First-principles data

At the PET-OMat-S (machine-learned potential) level, NbCr2C3 [P-62m] (at 10 GPa) shows a volume of 9.1 Å³/atom. According to DFT (PBEsol), tetragonal MgF2 (-3.6% biaxial strain in the (001) plane) has a lattice constant a of 4.459 Å, a lattice constant c of 3.135 Å, a density of 3.320 g/cm³, a mean distance to the nearest neighbour of 1.921 Å, a shortest distance from Mg to its first shell of neighbours of 1.921 Å and a longest distance from Mg to its first shell of neighbours of 1.994 Å. When unstrained MgF2 (sellaite, P42/mnm) is measured, the density is 3.15 g/cm³ (specific gravity). When unstrained MgF2 (tetragonal, P42/mnm) is measured, a = 4.621 Å. According to DFT (r2SCAN), PbGe [I-4m2] has a density of states within about 0.2 eV of the Fermi level of 0.475 states/eV per atom. At the Stillinger-Weber (force field) level, Cd4HgTe5 [Imm2] (+1.5% uniaxial strain along [100]) shows a volume of 34.1 Å³/atom.